Computed values

Fe$_3$Co$_4$Si in I4/mmm, no. 139 by r²SCAN → formation energy from the elements -0.30 eV/atom
MgSiAsP in Cc, no. 9 by HSE06 → computed minimum direct energy gap 1.86 eV
Ti$_5$Te$_4$ in I4/m, no. 87 by PBEsol → total magnetic moment per atom 0.00 Bohr magnetons per atom
Sr$_4$As$_2$O in I4/mmm, no. 139 by r²SCAN → formation energy from the elements -1.85 eV/atom
Hf$_6$In$_2$N in Fm-3m, no. 225, (211) face by r²SCAN → surface energy 1.91 J m⁻²
Mg$_3$ZnS$_4$ in P-43m, no. 215 by r²SCAN → lattice thermal conductivity along the a axis at 300 K from the Boltzmann transport equation with r2SCAN 17.75 W/m-K, κ$_L$ along b at 300 K (r2SCAN, phonon BTE) 17.75 W/m-K, c-axis lattice thermal conductivity at 300 K from the Boltzmann transport equation with r2SCAN 17.75 W/m-K, MFP below which phonons contribute 50% of κ$_{lat}$ at 300 K (r²SCAN, BTE) 70.5 nm, κ$_L$ (avg., isotopically pure, 300 K, r2SCAN-BTE) 18.68 W/m-K, r2SCAN BTE 4ph share of heat-carrying phonon scattering at T = 300 K 8.8 %
K2SnTe3 in Cmce by r2SCAN+rVV10 → total magnetic moment per atom 0.00 Bohr magnetons per atom
Ca3AgAl3Ge2 in P-62m by r²SCAN → r2SCAN λ⟨ω²⟩ with spin-orbit correction where applied 98 meV², logarithmically averaged phonon energy ħω_log 20.0 meV
CaVO2 in C2/m by r2SCAN+U → average volume per atom 11.7 Å3/atom
LaCu$_3$Si$_2$ in C2/m, no. 12 by r²SCAN → total magnetic moment per atom 0.00 Bohr magnetons per atom
HfRhGe in P-62m, no. 189 by r²SCAN → average volume per atom 16.3 Å3/atom
Y$_4$Pd$_2$InGe$_4$ in C2/m, no. 12 by r²SCAN → average volume per atom 20.8 Å3/atom